Computed values

formula, space group, case, theory, remark, result
LiYPdSi, "F-43m, No. 216", -, QSGW, -, calculated band gap 0.77 eV
LaCuSb, "I41md, No. 109", -, GGA-PBEsol, -, density of states within about 0.2 eV of the Fermi level 0.705 states/eV per atom; shear modulus (Hill average) 48.93 GPa; Young's modulus (Hill average) 122.7 GPa; elastic constant C11 132.3 GPa; elastic constant C12 52.37 GPa; elastic constant C13 53.77 GPa
Nb3Al5, "Cmmm, No. 65", -, r²SCAN, -, density 5.267 g/cm³; mean distance to the nearest neighbour 2.749 Å; lattice constant a 8.137 Å; lattice constant b 8.474 Å; lattice constant c 3.783 Å; mean distance from the Nb site to its 12 nearest neighbours 2.858 Å
YHfZr2N, "P4/mmm, No. 123", -, HSE, doubtful: it includes the strain energy of another functional's geometry, formation energy -0.57 eV/atom
RbCl2, "C2/m, No. 12", -, HISS, -, volume 37.4 Å³/atom
CoFI, "P21/m, No. 11", -, BEEF-vdW, without LO-TO splitting, highest zone-center phonon 394 cm-1
Ba4Tl3InBi4, Cm, -, PET-OMat-S (machine-learned potential), -, volume 41.7 Å³/atom
TaNbPt2S6Se2, "Cm, No. 8", -, rVV10, -, density of states within about 0.4 eV of the Fermi level 0.423 states/eV per atom
BaYTe2, R-3m, -, r²SCAN, -, volume 35.3 Å³/atom
PdNb2Se6, "C2/m, No. 12", on the lattice of PdNb2S6, r2SCAN+rVV10, -, density of states within about 0.2 eV of the Fermi level 0.189 states/eV per atom
rhombohedral LaAlO3, -, -, GGA-PBEsol, without LO-TO splitting, highest zone-center phonon 755 cm-1
In3GaP3As, "Pm, No. 6", "-2.25% biaxial strain in the (001) plane, other dimensions held", HSE, -, "calculated smallest direct gap 1.395 eV; energy relative to the unstrained cell 13.80 meV/atom; mean in-plane stress, positive in tension -4.127 GPa"